We ran Boltzmann transport at a constant relaxation time (r2SCAN's bands fitted to HSE06's, with spin-orbit coupling) on BiGeTe3 (Cmc21) (temperature: 900, bands: hse06, doping: 20) and found that its n-type Seebeck coefficient S (CRTA, n = 10²⁰ cm⁻³, T = 900 K) is -113 μV/K, its n-type conductivity mass at 900 K and a doping level of 10²⁰ cm⁻³ is 0.43 mₑ, its complexity factor (n-type, 10²⁰ carriers/cm³, 900 K) is 0.6, its maximum n-type power factor at 900 K (τ = 10 fs) is 9.0 μW/(cm K²), its maximum n-type power factor along the best axis at 900 K (τ = 10 fs) is 13.2 μW/(cm K²) and its n-type power factor anisotropy at 900 K (best-axis peak over worst-axis value at the same doping) is 13.3.